First-principles data

[r²SCAN] La-Pt-In compound La2PtIn8 (space group No. 123): electrons per atom (filled shells, La 5d) = 2.5, band centre from the Fermi level (filled shells, La 5d) = -2.34 eV, electrons per atom (filled shells, La 4f) = 0.2, band centre from the Fermi level (filled shells, La 4f) = -1.21 eV, electrons per atom (filled shells, Pt 5d) = 9.0, band centre from the Fermi level (filled shells, Pt 5d) = -3.75 eV
[r²SCAN] Sc4Zr3O12 (space group P-1): electrons per atom (filled shells, Sc 3d) = 1.2, band centre from the valence band top (filled shells, Sc 3d) = -2.42 eV, electrons per atom (filled shells, Zr 4d) = 1.7, band centre from the valence band top (filled shells, Zr 4d) = -3.02 eV, electrons per atom (filled shells, O 2p) = 5.0, band centre from the valence band top (filled shells, O 2p) = -1.95 eV
[r²SCAN+rVV10] K3La3CeSe8 (potassium lanthanum cerium selenide) (space group No. 166): electrons per atom (filled shells, K 3p) = 6.0, band centre from the valence band top (filled shells, K 3p) = -12.66 eV, electrons per atom (filled shells, La 5d) = 1.7, electrons per atom (filled shells, La 4f) = 0.2, band centre from the valence band top (filled shells, La 4f) = -0.53 eV, electrons per atom (filled shells, Ce 5d) = 2.1
[r²SCAN] Mg4AgAu (space group C2/m): electrons per atom (filled shells, Ag 4d) = 9.9, band centre from the Fermi level (filled shells, Ag 4d) = -5.47 eV, electrons per atom (filled shells, Au 5d) = 9.8, band centre from the Fermi level (filled shells, Au 5d) = -5.21 eV
[r²SCAN+rVV10] CsSnTaS5 (cesium tin tantalum sulfide) (space group No. 2): electrons per atom (filled shells, S 3p) = 4.6, band centre from the valence band top (filled shells, S 3p) = -1.94 eV
[r²SCAN] Ni-Ir-Zn compound Ni6IrZn5 (space group No. 71): electrons per atom (filled shells, Ni 3d) = 9.0, band centre from the Fermi level (filled shells, Ni 3d) = -1.72 eV, electrons per atom (filled shells, Ir 5d) = 8.3, band centre from the Fermi level (filled shells, Ir 5d) = -3.02 eV, electrons per atom (filled shells, Zn 3d) = 10, band centre from the Fermi level (filled shells, Zn 3d) = -7.38 eV
[r²SCAN+rVV10] HfNbS4 (hafnium niobium sulfide) (space group No. 10): electrons per atom (filled shells, Hf 5d) = 2.7, electrons per atom (filled shells, Nb 4d) = 3.8, electrons per atom (filled shells, S 3p) = 4.5, band centre from the Fermi level (filled shells, S 3p) = -3.61 eV
[r²SCAN] Sc3Ru3AsP2 (space group No. 189): electrons per atom (filled shells, Sc 3d) = 1.9, band centre from the Fermi level (filled shells, Sc 3d) = -2.81 eV, electrons per atom (filled shells, Ru 4d) = 7.4, band centre from the Fermi level (filled shells, Ru 4d) = -2.62 eV, electrons per atom (filled shells, As 4s) = 1.5, band centre from the Fermi level (filled shells, As 4s) = -12.89 eV
[r²SCAN] La-Fe-In compound LaFeIn2 (space group No. 63): electrons per atom (filled shells, In 5s) = 1.2, band centre from the Fermi level (filled shells, In 5s) = -5.62 eV, electrons per atom (filled shells, In 5p) = 2.2, band centre from the Fermi level (filled shells, In 5p) = -2.33 eV
[r²SCAN+rVV10] K2CdPo2 (space group No. 72): electrons per atom (filled shells, K 3p) = 6.0, band centre from the valence band top (filled shells, K 3p) = -13.97 eV, electrons per atom (filled shells, Cd 4d) = 10, band centre from the valence band top (filled shells, Cd 4d) = -8.29 eV, electrons per atom (filled shells, Po 6p) = 5.2, band centre from the valence band top (filled shells, Po 6p) = -1.10 eV
[r²SCAN] Ti-Nb-Rh-Au compound TiNbRhAu (space group No. 99): electrons per atom (filled shells, Ti 3d) = 2.9, band centre from the Fermi level (filled shells, Ti 3d) = -1.96 eV, electrons per atom (filled shells, Nb 4d) = 4.2, band centre from the Fermi level (filled shells, Nb 4d) = -2.29 eV, electrons per atom (filled shells, Rh 4d) = 8.2, band centre from the Fermi level (filled shells, Rh 4d) = -3.22 eV
[r²SCAN+rVV10] Cs3RhCl7 (cesium rhodium chloride) (space group No. 127): electrons per atom (filled shells, Cs 5p) = 6.0, band centre from the valence band top (filled shells, Cs 5p) = -6.26 eV, electrons per atom (filled shells, Rh 4d) = 7.3, band centre from the valence band top (filled shells, Rh 4d) = -2.96 eV, electrons per atom (filled shells, Cl 3p) = 5.5, band centre from the valence band top (filled shells, Cl 3p) = -1.67 eV
[r²SCAN+U+rVV10] FePtCl6·6H2O (space group P-1): electrons per atom (filled shells, H 1s) = 0.4, band centre from the valence band top (filled shells, H 1s) = -8.79 eV, electrons per atom (filled shells, Cl 3p) = 5.4, band centre from the valence band top (filled shells, Cl 3p) = -3.48 eV
[r²SCAN+rVV10] NiMn2Te3 (nickel manganese telluride) (space group No. 11): electrons per atom (filled shells, Te 5p) = 4.5, band centre from the Fermi level (filled shells, Te 5p) = -3.01 eV
[r²SCAN] Au-In-Bi compound Au4In2Bi (space group No. 15): electrons per atom (filled shells, Bi 6s) = 1.9, band centre from the Fermi level (filled shells, Bi 6s) = -10.93 eV, electrons per atom (filled shells, Bi 6p) = 3.2, band centre from the Fermi level (filled shells, Bi 6p) = -3.33 eV
[r²SCAN] Pt-Pd-In compound Pt2PdIn (space group No. 119): electrons per atom (filled shells, In 5p) = 2.1, band centre from the Fermi level (filled shells, In 5p) = -4.18 eV
[r²SCAN+rVV10] C10H8AgN3O2 (space group No. 13): electrons per atom (filled shells, Ag 4d) = 9.8, band centre from the valence band top (filled shells, Ag 4d) = -2.70 eV, electrons per atom (filled shells, C 2p) = 2.6, band centre from the valence band top (filled shells, C 2p) = -6.33 eV, electrons per atom (filled shells, O 2p) = 4.5, band centre from the valence band top (filled shells, O 2p) = -4.76 eV
[r²SCAN+rVV10] Eu2PBr (space group No. 166): electrons per atom (filled shells, Br 4p) = 5.2, band centre from the Fermi level (filled shells, Br 4p) = -6.00 eV
[r²SCAN+rVV10] C8H20Cu4N2O18P4 (space group No. 2): electrons per atom (filled shells, C 2p) = 2.8, band centre from the valence band top (filled shells, C 2p) = -5.41 eV, electrons per atom (filled shells, P 3p) = 1.3, band centre from the valence band top (filled shells, P 3p) = -5.93 eV, electrons per atom (filled shells, O 2p) = 5.0, band centre from the valence band top (filled shells, O 2p) = -4.07 eV
[r²SCAN] TlAgSrF6 (thallium silver strontium fluoride) (space group No. 102): electrons per atom (filled shells, F 2p) = 5.7, band centre from the valence band top (filled shells, F 2p) = -3.68 eV
[r²SCAN] BeCr2Se4 (beryllium chromium selenide) (space group No. 227): electrons per atom (filled shells, Cr 3d) = 4.7, band centre from the valence band top (filled shells, Cr 3d) = -2.29 eV, electrons per atom (filled shells, Se 4p) = 4.6, band centre from the valence band top (filled shells, Se 4p) = -3.09 eV
[r²SCAN] La-Au-Zn compound LaAu2Zn4 (space group No. 136): electrons per atom (filled shells, La 5d) = 2.6, band centre from the Fermi level (filled shells, La 5d) = -2.81 eV, electrons per atom (filled shells, La 4f) = 0.2, band centre from the Fermi level (filled shells, La 4f) = -2.40 eV, electrons per atom (filled shells, Au 5d) = 9.7, band centre from the Fermi level (filled shells, Au 5d) = -5.34 eV
[r²SCAN] Au-Zn-Ga compound Au6ZnGa (space group No. 2): electrons per atom (filled shells, Ga 4p) = 2.4, band centre from the Fermi level (filled shells, Ga 4p) = -4.34 eV
[r²SCAN+rVV10] C5H6O7U (space group No. 4): electrons per atom (filled shells, U 6d) = 1.7, band centre from the valence band top (filled shells, U 6d) = -3.31 eV, electrons per atom (filled shells, U 5f) = 2.6, band centre from the valence band top (filled shells, U 5f) = -1.37 eV, electrons per atom (filled shells, H 1s) = 0.7, band centre from the valence band top (filled shells, H 1s) = -4.56 eV